PBEsol+SOC run on hexagonal U2Fe3Si (uranium iron silicide) (P63/mmc) finished: density of states within about 0.4 eV of the Fermi level = 1.563 states/eV per atom
r2SCAN run on rhombohedral In4SbAs3Ge4S4 (R3m) finished: density of states within about 0.4 eV of the Fermi level = 0.053 states/eV per atom
r2SCAN+D3(BJ) run on TaNb2MoS8 (Pmm2), +1% uniaxial strain along [100], other dimensions held finished: density of states within about 0.4 eV of the Fermi level = 0.538 states/eV per atom, energy relative to the unstrained cell = 1.075 meV/atom, uniaxial stress, positive in tension = 1.954 GPa
PBEsol run on Ru5Sn2Si (I4/mmm) (remark: doubtful) finished: density of states within about 0.4 eV of the Fermi level = 0.825 states/eV per atom, spin polarisation near the Fermi level = -7.52 %, shear modulus (Hill average) = 50.40 GPa, Young's modulus (Hill average) = 140.5 GPa, highest zone-centre vibration of the computed cell = 307.5 cm⁻¹, largest spin moment on one atom = 0.734 μB
PBEsol run on rhombohedral Pb4Zn3Te7 (lead zinc telluride) (R3m) finished: density of states within about 0.4 eV of the Fermi level = 0.204 states/eV per atom
r2SCAN run on monoclinic Rh2Co8Ni intermetallic (C2/m) finished: density of states within about 0.4 eV of the Fermi level = 0.878 states/eV per atom, spin polarisation near the Fermi level = -66.83 %, largest spin moment on one atom = 2.057 μB
HSE06 run on monoclinic Pt2NiAgCo8 intermetallic (P2/m), -2% uniaxial strain parallel to [010] finished: density of states within about 0.4 eV of the Fermi level = 0.255 states/eV per atom, spin polarisation near the Fermi level = -38.55 %, largest spin moment on one atom = 2.236 μB
TM run on tetragonal Zr4Ti3Al5V4 intermetallic (I4mm) finished: density of states within about 0.4 eV of the Fermi level = 1.029 states/eV per atom
r2SCAN run on tetragonal V4CrSi3 (vanadium chromium silicide) (I4/mcm) finished: density of states within about 0.4 eV of the Fermi level = 0.746 states/eV per atom
TM run on orthorhombic Nb3VPt8 intermetallic (Immm) finished: density of states within about 0.4 eV of the Fermi level = 0.547 states/eV per atom
r2SCAN+SOC run on monoclinic V10CuAu intermetallic (C2/m), shear strain of +1.5% between the [010] and [100] directions finished: density of states within about 0.4 eV of the Fermi level = 1.016 states/eV per atom
vdW-DF2 run on monoclinic KVO2 (potassium vanadium oxide) (C2/m), constrained to the KCrO2 lattice finished: density of states within about 0.4 eV of the Fermi level = 0.697 states/eV per atom, largest spin moment on one atom = 1.610 μB
r2SCAN+D3(BJ) run on triclinic C10H8Cl2AuI2N2 (P-1) (remark: doubtful: a missing or small moment may come from starting with too little spin, or none) finished: density of states within about 0.4 eV of the Fermi level = 0.110 states/eV per atom
HISS run on monoclinic ordered TaMo0.5W0.5SiC3 (Cm), under biaxial strain of -1.2% in the (001) plane finished: density of states within about 0.4 eV of the Fermi level = 0.234 states/eV per atom, energy relative to the unstrained cell = 4.527 meV/atom, mean in-plane stress, positive in tension = -5.113 GPa
WC run on TaTiP (Pnma) finished: density of states within about 0.4 eV of the Fermi level = 0.425 states/eV per atom
r2SCAN run on Ba2Ir2Al7Cd (P2/m) finished: density of states within about 0.4 eV of the Fermi level = 0.402 states/eV per atom
r2SCAN run on trigonal Ba3SrFe2Se9 (barium strontium iron selenide) (P3m1) (remark: not the ground state) finished: density of states within about 0.4 eV of the Fermi level = 0.495 states/eV per atom, shear modulus (Hill average) = 5.12 GPa, Young's modulus (Hill average) = 14.70 GPa, largest spin moment on one atom = 3.437 μB, Poisson's ratio (Hill average) = 0.436
r2SCAN+rVV10 run on rhombohedral CoNiCl6 (cobalt nickel chloride) (R3m) (remark: doubtful: the average over energy may be far from the value at the Fermi level itself, and can even change the other way) finished: density of states within about 0.4 eV of the Fermi level = 0.498 states/eV per atom
PBEsol run on orthorhombic Cu2ZnGeTe4 (Aem2) finished: density of states within about 0.4 eV of the Fermi level = 0.169 states/eV per atom, energy relative to the I-42m order = 1.851 meV/atom
HSE12 run on trigonal NbW2MoS8 (niobium tungsten molybdenum sulfide) (P3m1), -1.2% uniaxial strain parallel to [1-100] finished: density of states within about 0.4 eV of the Fermi level = 0.156 states/eV per atom
r2SCAN+rVV10 run on hexagonal SnMoSeTe3 (P-6m2) finished: density of states within about 0.4 eV of the Fermi level = 0.301 states/eV per atom
rev-vdW-DF2 run on orthorhombic WSe2 (tungsten diselenide) (Pmn21), at 8 gigapascals finished: density of states within about 0.4 eV of the Fermi level = 0.282 states/eV per atom, enthalpy relative to the P-6m2 structure = 10.42 meV/atom
vdW-DF2 run on ScAl4B3N8 (P3m1) finished: density of states within about 0.4 eV of the Fermi level = 0.261 states/eV per atom
r2SCAN+SOC run on AuCu3-type LuGa3 finished: density of states within about 0.4 eV of the Fermi level = 0.352 states/eV per atom
HSE06 run on monoclinic Cu2MgSnS3Se (Cc), constrained to the Cu2CdSnS3Se lattice finished: density of states within about 0.4 eV of the Fermi level = 0.144 states/eV per atom
PBEsol run on Ba5YC6 (C2/m), on the lattice of Ba5YO6 finished: density of states within about 0.4 eV of the Fermi level = 1.028 states/eV per atom
PBEsol run on tetragonal ordered Zr0.5Ti0.5Ir2Cu (P4/mmm) finished: density of states within about 0.4 eV of the Fermi level = 0.711 states/eV per atom
r2SCAN+SOC run on Zr4Ir4Si3Ge (Pm), -4.5% uniaxial strain along [100], other dimensions held finished: density of states within about 0.4 eV of the Fermi level = 0.505 states/eV per atom
revTPSS run on orthorhombic TaW3S8 (tantalum tungsten sulfide) (Imm2), at 3 gigapascals finished: density of states within about 0.4 eV of the Fermi level = 0.240 states/eV per atom
PBEsol run on rhombohedral Ag4Co3IrTe8 (silver cobalt iridium telluride) (R-3m), under biaxial strain of -1% in the (0001) plane finished: density of states within about 0.4 eV of the Fermi level = 0.446 states/eV per atom, energy relative to the unstrained cell = 1.600 meV/atom, mean in-plane stress, positive in tension = -1.012 GPa
PBEsol run on Si6Sn5 (C2/c) finished: density of states within about 0.4 eV of the Fermi level = 0.462 states/eV per atom
PBEsol run on trigonal La6Co2Pd intermetallic (P-31c) finished: density of states within about 0.4 eV of the Fermi level = 1.096 states/eV per atom, shear modulus (Hill average) = 10.36 GPa, Young's modulus (Hill average) = 27.07 GPa, highest zone-centre vibration of the computed cell = 151.0 cm⁻¹, energy relative to the P-31m order with 67% unlike pairs = -3.357 meV/atom, Poisson's ratio (Hill average) = 0.307